r2SCAN with spin–orbit coupling gives orthorhombic Bi<sub>2</sub>SSr<sub>4</sub> (space group No. 64) (remark: The undoped crystal's own electrons and holes change the coefficient by 10 μV/K or more up to 10¹⁸ per cm³ at 900 K, and the second set's often at heavier doping and lower temperature too. Those values hang on the gap, and on giving electrons and holes the same relaxation time. r2SCAN usually makes a gap too narrow. HSE06 gives these bands a gap of 0.62 eV) a undoped carriers of each sign (600 K) of 2e+16 per cm³ and a undoped carriers of each sign (900 K) of 4.5e+17 per cm³.

r2SCAN meta-GGA predicts that orthorhombic O<sub>4</sub>SrTlV (space group No. 19) has a highest phonon frequency of 893 cm-1, a highest longitudinal phonon frequency at gamma of 893 cm-1, a mean phonon frequency of 307 cm-1, a Debye temperature of the mean phonon frequency of 588 K, a widest phonon gap of 367 cm-1 and a zero point energy of 57.0 meV/atom.

r2SCAN with spin–orbit coupling predicts that holes in PbBPO5 (space group P3121) has a Seebeck coefficient at 900 K (doping 1e+18 per cm³) of 770 μV/K, a Seebeck coefficient at 900 K (doping 1e+19 per cm³) of 572 μV/K, a Seebeck coefficient at 900 K (doping 1e+20 per cm³) of 374 μV/K and a Seebeck coefficient at 900 K (doping 1e+21 per cm³) of 175 μV/K.

r2SCAN meta-GGA gives monoclinic O<sub>4</sub>ScTa (space group No. 14) (at 600 kelvin) a frequency below which heat is carried in 100 nm grains (50%) of 100 cm-1 and a frequency below which heat is carried in 100 nm grains (90%) of 286 cm-1.

r2SCAN meta-GGA gives triclinic BCdLiO<sub>3</sub> (space group No. 2) (at 300 kelvin) a lattice thermal conductivity within one 100 nm grain (a) of 3.3 W/(m K), a lattice thermal conductivity within one 100 nm grain (b) of 3.9 W/(m K) and a lattice thermal conductivity within one 100 nm grain (c) of 2.9 W/(m K).

r2SCAN+U and HSE06 gives Ca2CoWO6 (space group R3) a highest polar longitudinal frequency of 835 cm-1.

r2SCAN meta-GGA predicts that monoclinic Ir<sub>4</sub>Si<sub>5</sub> (space group No. 11) (remark: without LO-TO splitting) has a highest zone-center phonon frequency of 486 cm⁻¹.

HSE06 with spin–orbit coupling predicts that Ga2GeSe (space group I-42d) has a undoped conductivity over relaxation time (a, 900 K) of 0.0051 ×10¹⁸ per Ω m s and a undoped conductivity over relaxation time (c, 900 K) of 0.0050 ×10¹⁸ per Ω m s.

r2SCAN+rVV10 predicts that monoclinic As<sub>3</sub>Cd<sub>2</sub>PSn<sub>2</sub> (space group No. 5) (at 300 kelvin) has a cubic forces at classical thermal displacements percent of harmonic of 19, a four phonon percent of heat carrying phonons scattering of 20 and a tunnelling percent of conductivity of 1.

HSE06 with spin–orbit coupling gives holes in GaAlSb2 (space group R3m) a highest power factor over relaxation time (300 K) of 4.7 ×10¹⁰ W/(m K² s), a highest power factor over relaxation time (600 K) of 15 ×10¹⁰ W/(m K² s) and a highest power factor over relaxation time (900 K) of 31 ×10¹⁰ W/(m K² s).

r2SCAN+rVV10 predicts that orthorhombic BaS<sub>4</sub>Tm<sub>2</sub> (space group No. 62) (at 300 kelvin) has a lattice thermal conductivity of 4.0 W/(m K), an isotopically pure lattice thermal conductivity of 4.0 W/(m K), a lattice thermal conductivity in 100 nm grains of 2.5 W/(m K), a lattice thermal diffusivity of 2.6 mm²/s, an isochoric heat capacity of 1.57 MJ/(m³ K) and a heat capacity weighted anharmonic linewidth percent of frequency of 1.6.

r2SCAN with spin–orbit coupling gives TiS3 (space group Cmcm) (remark: The undoped crystal's own electrons and holes change the coefficient by 10 μV/K or more up to 10¹⁹ per cm³ at 600 K and up to 10¹⁹ at 900 K, and the second set's often at heavier doping and lower temperature too. Those values hang on the gap, and on giving electrons and holes the same relaxation time. r2SCAN usually makes a gap too narrow. HSE06 gives these bands a gap of 1.00 eV) a undoped conductivity over relaxation time (a, 300 K) of 0.00074 ×10¹⁸ per Ω m s, a undoped conductivity over relaxation time (a, 600 K) of 0.11 ×10¹⁸ per Ω m s, a undoped conductivity over relaxation time (a, 900 K) of 0.63 ×10¹⁸ per Ω m s, a undoped conductivity over relaxation time (b, 300 K) of 0.00019 ×10¹⁸ per Ω m s, a undoped conductivity over relaxation time (b, 600 K) of 0.023 ×10¹⁸ per Ω m s and a undoped conductivity over relaxation time (b, 900 K) of 0.13 ×10¹⁸ per Ω m s.

r2SCAN+U gives monoclinic CoInLa<sub>2</sub>O<sub>6</sub> (space group No. 14) a mean on site force constant (La) of 181 N/m, a mean on site force constant (Co) of 409 N/m, a mean on site force constant (In) of 310 N/m and a mean on site force constant (O) of 172 N/m.

r2SCAN meta-GGA gives Al6Ge5 (space group R-3c) a Frohlich coupling (hole) of 0.20 and a Frohlich coupling (electron) of 0.12.

r2SCAN meta-GGA predicts that wurtzite-derived GeMgN<sub>2</sub> has a band gap's slope at 300 K of -0.57 meV/K, a band gap's zero point shift of -349 meV, a band gap's shift at 300 K of -436 meV, a band gap's change from 0 to 300 K of -87 meV and a mean electronic permittivity of 4.60.

HSE06 with spin–orbit coupling gives holes in IrBiP (space group P21/c) a Seebeck coefficient at 900 K (doping 1e+18 per cm³) of 53 μV/K, a Seebeck coefficient at 900 K (doping 1e+19 per cm³) of 212 μV/K, a Seebeck coefficient at 900 K (doping 1e+20 per cm³) of 266 μV/K and a Seebeck coefficient at 900 K (doping 1e+21 per cm³) of 111 μV/K.